Li on Al's site in Al2SbAs [P-4m2] (an ordered alloy) was studied in HSE06, where its shortest Li–As separation, defect charge 0 equals 2.42 Å, its Li off-site displacement, q = 0 equals 0.50 Å, its shortest Li–As separation, defect charge -1 equals 2.45 Å, its Li off-site displacement, q = -1 equals 0.26 Å, its shortest Li–As separation, defect charge -2 equals 2.48 Å and its Li off-site displacement, q = -2 equals 0.13 Å.